Q: What does ωB97X-D3(BJ) give for the product complex of the gas-phase ligand exchange Ir(acac)3 + AlH3 → IrH(acac)2 + AlH2(acac) (singlet; acac: acetylacetonate)?
A: The interatomic distance R(Ir-O) for the bond cleaved during the reaction is 3.72 Å, the Mayer bond order for the iridium–oxygen bond that undergoes cleavage in the reaction is 0.00, the interatomic distance R(Al-H) for the bond cleaved during the reaction is 4.01 Å, the Mayer bond order for the aluminum–hydrogen bond that undergoes cleavage in the reaction is 0.00, the Ir–H separation for the bond created by the reaction is 1.61 Å and the Ir-H MBO (bond formed on reaction) is 0.90.